DFT results

orthorhombic Ba₃GeS₅ in Pnma, holes in the valence band; HSE06 + SOC; thermopower S with 1e+18 carriers/cm³ at 300 K: 605 μV/K; thermopower S with 1e+19 carriers/cm³ at 300 K: 408 μV/K; thermopower S with 1e+20 carriers/cm³ at 300 K: 227 μV/K; thermopower S with 1e+21 carriers/cm³ at 300 K: 90 μV/K
monoclinic Zn(IO₃)₂ in P2₁, free carriers (electrons); HSE06 + SOC; thermopower S with 1e+18 carriers/cm³ at 300 K: -665 μV/K; thermopower S with 1e+19 carriers/cm³ at 300 K: -467 μV/K; thermopower S with 1e+20 carriers/cm³ at 300 K: -271 μV/K; thermopower S with 1e+21 carriers/cm³ at 300 K: -90 μV/K
orthorhombic MgSe₂O₅ in Pbcn, holes in the valence band; HSE06 + SOC; thermopower S with 1e+18 carriers/cm³ at 300 K: 547 μV/K; thermopower S with 1e+19 carriers/cm³ at 300 K: 351 μV/K; thermopower S with 1e+20 carriers/cm³ at 300 K: 166 μV/K; thermopower S with 1e+21 carriers/cm³ at 300 K: 47 μV/K
monoclinic HfO₂, free carriers (electrons); HSE06 + SOC; thermopower S with 1e+18 carriers/cm³ at 300 K: -561 μV/K; thermopower S with 1e+19 carriers/cm³ at 300 K: -364 μV/K; thermopower S with 1e+20 carriers/cm³ at 300 K: -180 μV/K; thermopower S with 1e+21 carriers/cm³ at 300 K: -61 μV/K
orthorhombic RuSi₂ in Cmce, free carriers (electrons); HSE06 + SOC; thermopower S with 1e+18 carriers/cm³ at 300 K: -460 μV/K; thermopower S with 1e+19 carriers/cm³ at 300 K: -271 μV/K; thermopower S with 1e+20 carriers/cm³ at 300 K: -127 μV/K; thermopower S with 1e+21 carriers/cm³ at 300 K: -74 μV/K
BaSr2Sb2 in P-3m1, electrons; HSE06 + SOC; thermopower S with 1e+18 carriers/cm³ at 300 K: -522 μV/K; thermopower S with 1e+19 carriers/cm³ at 300 K: -326 μV/K; thermopower S with 1e+20 carriers/cm³ at 300 K: -147 μV/K; thermopower S with 1e+21 carriers/cm³ at 300 K: -48 μV/K
orthorhombic HfNiSi in Pnma, free carriers (electrons); HSE06 + SOC; thermopower S with 1e+18 carriers/cm³ at 300 K: -30 μV/K; thermopower S with 1e+19 carriers/cm³ at 300 K: -30 μV/K; thermopower S with 1e+20 carriers/cm³ at 300 K: -29 μV/K; thermopower S with 1e+21 carriers/cm³ at 300 K: -46 μV/K
rhombohedral BaSrS₂ in R3̄m, holes in the valence band; HSE06 + SOC; thermopower S with 1e+18 carriers/cm³ at 300 K: 553 μV/K; thermopower S with 1e+19 carriers/cm³ at 300 K: 358 μV/K; thermopower S with 1e+20 carriers/cm³ at 300 K: 180 μV/K; thermopower S with 1e+21 carriers/cm³ at 300 K: 78 μV/K
tetragonal Ti₂Pt₂GaSb in I4̄2d, holes in the valence band; HSE06 + SOC; thermopower S with 1e+18 carriers/cm³ at 300 K: 634 μV/K; thermopower S with 1e+19 carriers/cm³ at 300 K: 437 μV/K; thermopower S with 1e+20 carriers/cm³ at 300 K: 245 μV/K; thermopower S with 1e+21 carriers/cm³ at 300 K: 87 μV/K
beta-K₂Hg₃Ge₂S₈, holes in the valence band; r2SCAN + SOC; thermopower S with 1e+18 carriers/cm³ at 300 K: 471 μV/K; thermopower S with 1e+19 carriers/cm³ at 300 K: 276 μV/K; thermopower S with 1e+20 carriers/cm³ at 300 K: 109 μV/K; thermopower S with 1e+21 carriers/cm³ at 300 K: 30 μV/K
orthorhombic Sr₂PO₃N in Pnma, holes in the valence band; HSE06 + SOC; thermopower S with 1e+18 carriers/cm³ at 300 K: 651 μV/K; thermopower S with 1e+19 carriers/cm³ at 300 K: 453 μV/K; thermopower S with 1e+20 carriers/cm³ at 300 K: 255 μV/K; thermopower S with 1e+21 carriers/cm³ at 300 K: 71 μV/K
sodalite-type Ca₄Al₆O₁₂S in I4̄3m, holes in the valence band; HSE06 + SOC (remark: The holes are so heavy that they may hop rather than move in bands, which the calculation assumes); thermopower S with 1e+18 carriers/cm³ at 300 K: 805 μV/K; thermopower S with 1e+19 carriers/cm³ at 300 K: 607 μV/K; thermopower S with 1e+20 carriers/cm³ at 300 K: 408 μV/K; thermopower S with 1e+21 carriers/cm³ at 300 K: 204 μV/K